Calculated properties

Formula, Symmetry, Theory, Remark, Highest optical phonon frequency at Γ [cm^-1]
BaCdSnH2, P3m1, PBEsol, "doubtful: differences from other cells or methods may come from unequal k-meshes, smearings or other settings; without LO-TO splitting", 1338